Simulation summary

When LaAlGe in I41md is calculated with DFT (r2SCAN), the formation energy from the elements is -0.81 eV per atom.